Calculations on diffusion of the Co vacancy along the coincidence interface of B20 CoSi(001) with two sheets of graphene (4:15 surface unit cell match, twist angle 15°, graphene strain 0.8% and -3%) with RPBE+D4 (remark: the same calculation in r2SCAN missed its lab check; an idealized interface; not relaxed in its magnetic state; its dispersion energy is unsure; the interface was relaxed in a higher electronic state) yield a segregation energy relative to the same defect in bulk CoSi (negative = favourable) of -0.68 eV.